Calculated properties

r2SCAN+rVV10 run on clean (-111)-oriented monoclinic ZrO2 surface, surface Zr atom (bonded to 6 O, and to O of the adsorbate; 0.9 Å below the adsorbate-free surface's top heavy atom; one of 2 alike) beside intact adsorbed CoCp(CO)2, θ = 0.75 nm⁻² finished: Zr-O bond length (min) = 2.07 Å, longest Zr–O bond = 2.36 Å, d(Zr–O_ads) = 2.16 Å